Calculated properties

r2SCAN0 predicts that CdCaBaSe3 in Cmcm, no. 63 has a calculated smallest valence-to-conduction band gap at the same k-point of 3.728 eV.

PBE0 predicts that TlBiF6 in R-3, no. 148 (+1.2% biaxial strain in the (10-10) plane) has a calculated smallest valence-to-conduction band gap at the same k-point of 5.046 eV.

DFT-HSE06 predicts that W2HgZn3O8 in P1, no. 1 has a calculated smallest valence-to-conduction band gap at the same k-point of 2.030 eV.

DFT-HSE06 gives InYCO in R-3m, no. 166 a calculated smallest valence-to-conduction band gap at the same k-point of 1.265 eV.

DFT (LDA) predicts that HgCd3S4 in R3m has a calculated smallest valence-to-conduction band gap at the same k-point of 0.293 eV.

DFT-HSE06 gives YLi2O6I in R-3, no. 148 (at 8 GPa) a calculated smallest valence-to-conduction band gap at the same k-point of 5.384 eV.

vdW-DF-cx predicts that ScSF in P4/nmm, no. 129 has a calculated smallest valence-to-conduction band gap at the same k-point of 0.649 eV.

DFT-HSE06 gives Ba4Tl3InBi4 in Cm (on the lattice of Ba4Tl3InSb4) a calculated smallest valence-to-conduction band gap at the same k-point of 1.139 eV.

DFT-r2SCAN predicts that ZnRbSb in P6_3/mmc, no. 194 (on the lattice of KZnSb) has a calculated smallest valence-to-conduction band gap at the same k-point of 1.071 eV.

DD-r2SCANH gives ScGaAlN3 in Imm2 (at 7.5 GPa) a calculated smallest valence-to-conduction band gap at the same k-point of 3.675 eV.

HLE16 predicts that GaAgTe2 in I-42d, no. 122 (+2.4% shear strain between [100] and [001]) has a calculated smallest valence-to-conduction band gap at the same k-point of 0.979 eV. In experiments on unstrained GaAgTe2 (chalcopyrite, I-42d), the band gap is 1.32 eV (298 K, direct).

HISS gives HgGaAlS3Se in P1 a calculated smallest valence-to-conduction band gap at the same k-point of 3.021 eV.